DFT results

When rubidium hydrogen selenide [P21/m] is calculated with DFT (PBEsol), the electron effective mass is 0.32 electron masses.